DFT results

crystal	system	method	remark	Gibbs energy of the reactant complex relative to the separated reactants (25 °C) [kJ/mol]	Gibbs energy of the first transition state relative to the separated reactants (2 H transfers, 25 °C) [kJ/mol]	Gibbs energy of the intermediate relative to the separated reactants (with the bond whole and no new group other than water on the metal, 25 °C) [kJ/mol]	Gibbs energy of the second transition state relative to the separated reactants (Ga-Sb breaks, 25 °C) [kJ/mol]	Gibbs energy of the product complex relative to the separated reactants (25 °C) [kJ/mol]
the aqueous cleavage of the Ga-Sb bond of GaCl2(H2O)-SbH2 (a cluster model of GaSb) by acid hydrolysis with H3O⁺	3 further explicit waters, etchant at 1 mol/L, hydrolysis	PBE0-D3(BJ)/SMD//B3LYP-D4	this method missed its lab check; includes the metal's uptake of water; the metal may hold too few waters	18.0	78.0	53.9	77.7	33.2